Computed values

With DD-PBE0 on HSE06 geometries, we obtain for a Pt interstitial defect (Pt_i) in alpha-quartz SiO2 (charge -1, spin 1/2, about C1 symmetry, nucleus: O with 2 Si at 1.62 to 1.63 Å and 1 Pt at 2.34 Å, 2.34 Å from the atom with the most spin) (remark: this charge is never the stable one) an isotropic hyperfine interaction with the oxygen-17 nucleus of -24.7 MHz, an anisotropic ¹⁷O hyperfine coupling constant b (A∥ = a + 2b) of -3.24 MHz, a CQ(¹⁷O) of -5.49 MHz and a spin-up minus spin-down electron count in the atom's Voronoi cell of 0.028 electrons.
With r²SCAN on HSE06 geometries, we obtain for Sn on Hf's site next to a vacancy of O in monoclinic HfO2 [P21/c] (charge -1, spin 1/2, on the O site with 3 Hf at a mean 2.08 Å, about C1 symmetry, nucleus: O with 3 Hf at 2.09 to 2.14 Å and 1 Sn at 2.44 Å, 2.44 Å from the atom with the most spin) (remark: in a test radical the isotropic part was over 25% off the all-electron value) an isotropic hyperfine interaction with the oxygen-17 nucleus of -62.8 MHz and an anisotropic ¹⁷O hyperfine coupling constant b (A∥ = a + 2b) of -6.53 MHz.